| Compound | Space group | Functional | Calculated band gap [eV] |
|---|---|---|---|
| silver zinc indium sulfide (Ag₂ZnIn₂S₅) | Cm, no. 8 | HSE06 hybrid DFT | 1.2 |